First-principles data

Task: estimate the HSE result for interstitial N in β-Si3N4 [P63/m] (charge -2, spin 1/2, about C1 symmetry, nucleus: N with 3 Si at 1.69 to 1.74 Å, 4.23 Å from the atom with the most spin) (remark: this charge is never the stable one).
Answer: principal component of A(¹⁴N) with the smallest absolute value 1.80 MHz, nitrogen-14 hyperfine interaction tensor eigenvalue with the middle absolute value 1.92 MHz, largest-magnitude principal component of the nitrogen-14 hyperfine interaction 4.99 MHz and part of the ¹⁴N hyperfine constant a_iso due to core-electron spin polarization -0.92 MHz

Q: What does HSE give for a Ni dopant on a Ga site in wurtzite GaN (charge -1, spin 1, about C1 symmetry, nucleus: N with 3 Ga at 1.90 to 1.92 Å and 1 Ni at 2.01 Å, 2.01 Å from the atom with the most spin, the lower in isotropic coupling's size of 2 such)?
A: The principal component of A(¹⁴N) with the smallest absolute value is 4.29 MHz, the nitrogen-14 hyperfine interaction tensor eigenvalue with the middle absolute value is 4.89 MHz, the largest-magnitude principal component of the nitrogen-14 hyperfine interaction is 9.00 MHz and the part of the ¹⁴N hyperfine constant a_iso due to core-electron spin polarization is -1.25 MHz.

Task: estimate the HSE result for the Al vacancy next to a B dopant on an Al site in wurtzite AlN [P63mc] (charge -2, spin 1/2, about C1 symmetry, nucleus: N with 1 B at 1.59 Å and 2 Al at 1.94 to 1.95 Å, with the most spin).
Answer: principal component of A(¹⁴N) with the smallest absolute value -7.28 MHz, nitrogen-14 hyperfine interaction tensor eigenvalue with the middle absolute value -7.61 MHz, largest-magnitude principal component of the nitrogen-14 hyperfine interaction 109 MHz and part of the ¹⁴N hyperfine constant a_iso due to core-electron spin polarization -38.8 MHz